transition-state theory on optB88-vdW//r2SCAN+rVV10 predicts that the reaction RuEt(CO)2* + H2 → RuH(CO)2* + C2H6 (with further changes of bonds) on Si(100)-(2×1), with one H on each dimer atom, carrying the product of Si-H* + RuCpEt(CO)2 → Si-RuEt(CO)2* + CpH (1.18 nm² surface unit cell, gas-phase pressure of 10 Pa) (remark: not checked against measurements; a lower path may exist; other bonds change too) has a log10 of the backward rate constant (s⁻¹) at 250 °C of 3.7.
r2SCAN+rVV10//rev-vdW-DF2 gives the cyclo-CCCCCH(O)CH adsorption structure on Mo(110) (remark: the same calculation in rev-vdW-DF2 missed its lab check) a ΔE_f (vs. H2O(g), CH4(g), H2(g)) of 7.05 eV.